DFT results

Formula, Symmetry, System, Method, Remark, Result
"SiO2/4H-SiC (polar faces, model 4)", -, C atom (bonded to 1 C at 1.64 Å and 3 Si at 1.91 to 1.94 Å; 1.5 Å from the defect's centre; 1.3 Å into the 4H-SiC from the interface at the Si face (0001) of 4H-SiC) at a regular C-C bond with added NH (charge 0; 0.1 Å into the 4H-SiC from the interface at the Si face (0001) of 4H-SiC) in a stack, HSE06 ΔSCF, "atoms' shifts narrowly missed their lab check; one small model of the interface; a bond of the stack has broken; the named bond stays whole, and another breaks", C 1s XPS chemical shift from the mean binding energy in the defect-free 4H-SiC interior 0.66 eV
bilayer of SnSSe (S-Sn-Se from the bottom) on SnS2 in AbC BaC stacking, -, "sites lettered from the bottom, anions in capitals, strained to a common lattice", HSE06-D3(BJ) on r2SCAN+rVV10 geometries, "not checked against measurements; sensitive to the layer spacing, which this method didn't relax", relative stacking energy (AbC AcB set to zero) -4.15 meV per unit cell
α-cristobalite SiO2(101) with 4.9 single silanols per nm², -, "band of the bend of OH bonded to B and Hf (the higher in wavenumber of 2 such; one mode per cell) at the reacting site after the step B-O-H* + HfCl4 → B-O-HfCl3* + HCl (earlier: BCl3 binds at O-H and loses Cl as HCl, then H2O replaces the grafted group's Cl with OH, releasing HCl (twice)), 1.6 nm² cell", GGA-PBEsol, "not checked against measurements; the product may have lower forms; rough, from few k-points", "infrared band strength per cell, summed over the two in-plane axes 96 km/mol"
AlN, #186, "N-site S at an a-type TED, Burgers vector 1/3⟨11-20⟩, line along [0001], glide plane (1-100), core structure: 4 ring, one defect per 10.0 Å of line", HSE06 on r2SCAN geometries, "the same calculation in r2SCAN missed its lab check in Si; the clean core has a lower form, which was corrected for; the core shifts or is rebuilt, so it depends on the defects' spacing", "segregation energy to the dislocation for charge state +1, sign chosen so that positive means attraction 2.46 eV"
zinc-blende CdTe, F-43m, "Os on Cd's site, net spin 0 μB at charge +2 and 1 μB at charge +1", HSE, such energies were too low in their lab check, "E_em for electron capture at q = +2 (vertical, if radiative) 0.78 eV; vertical photoionization energy for electron emission from charge state +1 1.34 eV; vertical photoluminescence energy for hole capture at charge +1 0.17 eV; optical ionization energy (vertical) for hole detrapping from charge +2 0.73 eV"
amorphous In-Ga-Zn oxide (In:Ga:Zn = 3:1:1), -, "In atom (with a share of the trapped electrons; neighbours O at 2.13, 2.24, 2.25, 2.26 and 2.31 Å; nearest metal In at 2.89 Å; 2.47 Å from the defect) at an O vacancy holding one H (charge -1; as H on metal; the missing O was bonded to 4 In; nearest metals In at 2.1 Å, In at 2.1 Å, In at 2.5 Å, In at 2.6 Å and In at 2.8 Å)", LAK on r2SCAN geometries, "such values missed their lab check, which had only other elements; a learned potential made the glass; it may ionize in a larger cell; metals trap two of the electrons, and in HSE06 such forms are almost never as stable as charge +1", C_Q (e²qQ/h) of ¹¹⁵In 182 MHz; quadrupolar asymmetry 0.18
SiH3 on Me-amd-precovered Ir(111) (2.5 Me-amd/nm²), -, "1.61 nm² cell, Me-amd: N,N'-dimethylacetamidinate", rev-vdW-DF2, a bond is so stretched that an adsorbate may be little more than its pieces, "shortest Si-Ir distance (adsorbate Si, surface Ir) 2.33 angstrom; shortest H-Ir distance (adsorbate H, surface Ir) 1.62 angstrom; intra-adsorbate Si–H bond length 1.51 angstrom"
Ti2AlC, P63/mmc, F trapped at a vacancy of Ti, r²SCAN, "not checked against measurements; the lone vacancy reconstructs, with one Al atom moved from its own site to a site of Ti", base-10 logarithm of the number of vacancies per host atom needed to bind half of the fluorine atoms at 100 °C -25.8; base-10 logarithm of the number of vacancies per host atom needed to bind half of the fluorine atoms at 400 °C -14.3; base-10 logarithm of the number of vacancies per host atom needed to bind half of the fluorine atoms at 800 °C -9.0